DFT results

Within PBE, Ir3Se8 (R-3, no. 148) (remark: doubtful) is found to have a DOS near EF (about ±0.4 eV) of 0.291 states/eV per atom.
Within r²SCAN, WHfO4 (P2/c) (remark: doubtful: the average over energy may be far from the value at the Fermi level itself, and can even change the other way) is found to have a DOS near EF (about ±0.4 eV) of 0.143 states/eV per atom.
Sn2Mo2Se3Te5 (P3m1, no. 156) was studied in MS2, where its DOS near EF (about ±0.4 eV) equals 0.314 states/eV per atom.
Within AM05, Zr3Mn3Bi2 (R32) (no spin) is found to have a DOS near EF (about ±0.4 eV) of 1.182 states/eV per atom.
MnFe2Pd4Ni5 (Pmm2, no. 25) (ε_biax = -1% in the (001) plane) was studied in r²SCAN, where its DOS near EF (about ±0.4 eV) equals 0.549 states/eV per atom, its DOS spin polarization near EF equals -49.32 % and its largest local magnetic moment (spin contribution) equals 3.746 Bohr magnetons.
Ti8CN3 (P2/m, no. 10) (uniaxial [010] strain of +4.5%) was studied in PBEsol, where its DOS near EF (about ±0.4 eV) equals 0.588 states/eV per atom, its energy difference ΔE with respect to the unstrained lattice equals 27.00 meV atom⁻¹ and its σ_uniaxial (tensile > 0) equals 15.24 GPa.
HfTiVN3 (C2/c) was studied in RPBE, where its DOS near EF (about ±0.4 eV) equals 0.468 states/eV per atom, its DOS spin polarization near EF equals 13.39 % and its largest local magnetic moment (spin contribution) equals 1.212 Bohr magnetons.
ZrCo6Ge6 (P6/mmm, no. 191) (ε_biax = +1% in the (0001) plane) was studied in PBEsol, where its DOS near EF (about ±0.4 eV) equals 0.794 states/eV per atom.
Within r²SCAN, Cu6SeS5 (Cm) (-1.6% biaxial strain in the (010) plane) is found to have a DOS near EF (about ±0.4 eV) of 0.344 states/eV per atom, an energy difference ΔE with respect to the unstrained lattice of 4.206 meV atom⁻¹ and an average of the two in-plane principal stresses (tension taken as positive) of -2.278 GPa.
HfZrTa3NbC6 (Cm, no. 8) (uniaxial [001] strain of +2.25%) was studied in optB88-vdW, where its DOS near EF (about ±0.4 eV) equals 0.306 states/eV per atom.
In5Ga2Sb7 (R3m, no. 160) was studied in PBE (remark: doubtful), where its DOS near EF (about ±0.4 eV) equals 0.064 states/eV per atom.
Within PBEsol, HgCr2S4 (Fd-3m) (+0.5% uniaxial strain along [001]) is found to have a DOS near EF (about ±0.4 eV) of 0.090 states/eV per atom, a DOS spin polarization near EF of 37.65 %, a largest local magnetic moment (spin contribution) of 2.859 Bohr magnetons, an energy difference ΔE with respect to the unstrained lattice of 0.082 meV atom⁻¹ and a σ_uniaxial (tensile > 0) of 0.309 GPa. In experiments on unstrained HgCr2S4 (Fd-3m), the ordered moment is 2.71 μB (for Cr, 4.2 K).
Within PBE, Ru5CuAl6 (Cmmm) is found to have a DOS near EF (about ±0.4 eV) of 0.489 states/eV per atom.
ordered CuS0.5Se0.5 (P3m1, no. 156) (uniaxial [0001] strain of +1.5%) was studied in PBEsol+SOC, where its DOS near EF (about ±0.4 eV) equals 0.349 states/eV per atom.
FeTaSe4 (P-6m2, no. 187) (in the ferromagnetic phase) was studied in rVV10, where its DOS near EF (about ±0.4 eV) equals 0.646 states/eV per atom, its DOS spin polarization near EF equals -11.13 % and its largest local magnetic moment (spin contribution) equals 1.753 Bohr magnetons.
Within PBE+D3(BJ), VW2PtS8 (P3m1, no. 156) (P = 1 GPa) is found to have a DOS near EF (about ±0.4 eV) of 0.364 states/eV per atom, a DOS spin polarization near EF of -4.58 % and a largest local magnetic moment (spin contribution) of 0.189 Bohr magnetons.